DFT results

Within TASK on r2SCAN+rVV10 geometries, a shorted capacitor of polar (Pca21) HfO2 (001) between W(110) electrodes (8 cation planes thick, bcc W strained to fit the film, abrupt single-domain model, polarization counted from cubic fluorite, with 1 O removed for each outermost cation at its top interface, polarized toward the top interface) (remark: not checked against measurements) is found to have a through-thickness electric field in the film (positive along P, negative against it) of -6.5 MV/cm. a metal-ferroelectric-metal stack of (001)-oriented Pca2_1 Hf0.5Zr0.5O2 and Si-terminated CoSi2(001) at zero bias (8 cation planes thick, ordered alloy, fluorite-type CoSi2 strained to fit the film, abrupt single-domain model, polarization counted from cubic fluorite, with 1/2 O added and 1/2 H added for each outermost cation at its top interface, polarized toward the top interface) was studied in TASK on r2SCAN+rVV10 geometries (remark: not checked against measurements; the electrode is strained by up to 5.1%; an electrode reconstructed), where its through-thickness electric field in the film (positive along P, negative against it) equals -7.0 MV/cm.